| Formula | Symmetry | Functional | Remark | Result |
|---|---|---|---|---|
| tetragonal TaTiO₄ | I4̄m2 | MACE-MPA-0 (machine-learned potential) | - | lowest q = 0 optical phonon frequency ν_opt (minus sign if imaginary) 63.91 cm-1 |
| orthorhombic SnSi₅ | Imm2 | PET-OMat-S (machine-learned potential) | - | lowest q = 0 optical phonon frequency ν_opt (minus sign if imaginary) 93.64 cm-1 |
| orthorhombic SnZnCa₂ | Amm2 | DFT (LDA) | doubtful: it relaxed to a cell whose proportions differ from the given one's by over 8% | lowest q = 0 optical phonon frequency ν_opt (minus sign if imaginary) 89.44 cm-1 |
| rhombohedral Al₂PAs | R3m | MACE-MPA-0 (machine-learned potential) | - | lowest q = 0 optical phonon frequency ν_opt (minus sign if imaginary) 95.78 cm-1 |
| LaNbN2Cl2 | R3m | PET-OMat-S+D3(BJ) (machine-learned potential) | - | lowest q = 0 optical phonon frequency ν_opt (minus sign if imaginary) 104.1 cm-1 |
| rhombohedral ZnSnSe₂ | R3m | PBE+D3(BJ) | - | lowest q = 0 optical phonon frequency ν_opt (minus sign if imaginary) 36.45 cm-1 |
| rhombohedral CaSiGe | R3m | PET-OMat-S (machine-learned potential) | - | lowest q = 0 optical phonon frequency ν_opt (minus sign if imaginary) 140.8 cm-1 |
| tetragonal Cr₂MoNbN₂ | P4mm | PET-OMat-S (machine-learned potential) | - | lowest q = 0 optical phonon frequency ν_opt (minus sign if imaginary) 128.7 cm-1 |
| Sc3In2N5 | C2/m | DFT-PBEsol | - | lowest q = 0 optical phonon frequency ν_opt (minus sign if imaginary) 112.7 cm-1 |
| YCuOTe | P3m1 | MACE-MPA-0 (machine-learned potential) | - | lowest q = 0 optical phonon frequency ν_opt (minus sign if imaginary) 66.29 cm-1 |
| monoclinic Al₃Ni₂Co | P2₁/m | PET-OMat-S (machine-learned potential) | - | lowest q = 0 optical phonon frequency ν_opt (minus sign if imaginary) 121.0 cm-1 |
| tetragonal Nb₄TaN₅ | I4/m | DFT-PBEsol | - | lowest q = 0 optical phonon frequency ν_opt (minus sign if imaginary) -63.66 cm-1 |
| Fe2CoPd | P4/mmm | SevenNet-0 (machine-learned potential) | - | lowest q = 0 optical phonon frequency ν_opt (minus sign if imaginary) 100.4 cm-1 |
| Mn2CoNi | P4/mmm | MEAM (force field) | doubtful: it relaxed to a cell whose proportions differ from the given one's by over 8% | lowest q = 0 optical phonon frequency ν_opt (minus sign if imaginary) 175.4 cm-1 |
| monoclinic BiScLi₂S₄ | C2/m | PET-OMat-S+D3(BJ) (machine-learned potential) | - | lowest q = 0 optical phonon frequency ν_opt (minus sign if imaginary) 81.15 cm-1 |
| monoclinic GaTaAs | C2 | MACE-MPA-0 (machine-learned potential) | - | lowest q = 0 optical phonon frequency ν_opt (minus sign if imaginary) 83.30 cm-1 |
| rhombohedral Al₂AsSb | R3m | PET-OMAD-S (machine-learned potential) | - | lowest q = 0 optical phonon frequency ν_opt (minus sign if imaginary) 58.94 cm-1 |
| tetragonal Al₅V₂ | P4/mbm | PET-MAD-S 1.6 (machine-learned potential) | - | lowest q = 0 optical phonon frequency ν_opt (minus sign if imaginary) 98.29 cm-1 |
| hexagonal Tl₃Br₂I | P6̄m2 | DFT-PBEsol | - | lowest q = 0 optical phonon frequency ν_opt (minus sign if imaginary) 28.97 cm-1; mean high-frequency relative permittivity 5.630; direction-averaged n(0) 2.373 |
| CoCu | C2/m | MEAM (force field) | - | lowest q = 0 optical phonon frequency ν_opt (minus sign if imaginary) 139.8 cm-1 |
| orthorhombic NiTiGeSi | Pmn2₁ | SevenNet-0 (machine-learned potential) | - | lowest q = 0 optical phonon frequency ν_opt (minus sign if imaginary) 71.22 cm-1 |
| orthorhombic NiPdGeSi | Pmn2₁ | PET-OMat-S (machine-learned potential) | - | lowest q = 0 optical phonon frequency ν_opt (minus sign if imaginary) 94.42 cm-1 |
| Ni2InSb | Pmn21 | SevenNet-0 (machine-learned potential) | - | lowest q = 0 optical phonon frequency ν_opt (minus sign if imaginary) 49.87 cm-1 |
| trigonal Zn₄S₃Te | P3m1 | PET-OMat-S (machine-learned potential) | - | lowest q = 0 optical phonon frequency ν_opt (minus sign if imaginary) 41.38 cm-1 |
| Ti2AuCu | P4mm | DFT-PBEsol | - | lowest q = 0 optical phonon frequency ν_opt (minus sign if imaginary) 139.3 cm-1 |
| ScVAl2 | Pmmm | MACE-MPA-0 (machine-learned potential) | - | lowest q = 0 optical phonon frequency ν_opt (minus sign if imaginary) 114.1 cm-1 |
| monoclinic Bi₂Sb₂Se₃Te₃ | Pm | PET-OMat-S+D3(BJ) (machine-learned potential) | - | lowest q = 0 optical phonon frequency ν_opt (minus sign if imaginary) 35.33 cm-1 |
| CoNiB2 | Amm2 | PET-OMat-S (machine-learned potential) | - | lowest q = 0 optical phonon frequency ν_opt (minus sign if imaginary) 226.8 cm-1 |
| orthorhombic Ni₃Pd₂Co | Amm2 | EAM (force field) | - | lowest q = 0 optical phonon frequency ν_opt (minus sign if imaginary) 128.7 cm-1 |
| tetragonal TiHfSr₂O₆ | I4/m | MACE-MPA-0 (machine-learned potential) | - | lowest q = 0 optical phonon frequency ν_opt (minus sign if imaginary) -39.67 cm-1 |
| rhombohedral Bi₂SnZn | R3m | DFT-PBEsol | - | lowest q = 0 optical phonon frequency ν_opt (minus sign if imaginary) 24.40 cm-1 |
| orthorhombic NbTaAsP | Imm2 | DFT-PBEsol | - | lowest q = 0 optical phonon frequency ν_opt (minus sign if imaginary) 157.9 cm-1 |